Ba2Cu(AsO4)2 (space group C2/m) | r²SCAN | root-mean-square displacement of Ba along one axis at 298 K: 0.098 angstrom | root-mean-square displacement of Cu along one axis at 298 K: 0.090 angstrom | root-mean-square displacement of As along one axis at 298 K: 0.088 angstrom | root-mean-square displacement of O along one axis at 298 K: 0.118 angstrom
PdCrSbO6 (space group P42nm), at 600 K | r²SCAN+U | phonon thermal conductivity along the a axis: 10 W m-1 K-1 | lattice thermal conductivity along [010]: 10 W m-1 K-1 | lattice thermal conductivity along the c axis: 15 W m-1 K-1
ordered In0.75Ga0.25P (space group P-43m, No. 215), calculated at 600 K | r²SCAN | median mean free path of heat-carrying phonons: 220 nm | median v_g of heat-carrying phonons: 2.4 km s⁻¹ | median phonon lifetime (heat-carrying modes): 78 ps
3R-tungsten disulphide (space group R3m, No. 160), S 2p photoelectron line, reference: 2H-TaS2, in space group 194 | r²SCAN | binding energy relative to the valence band maximum: 162.10 eV | core-level shift: 1.29 eV | initial-state contribution to the core-level shift: 0.96 eV | final-state screening contribution to the chemical shift: 0.33 eV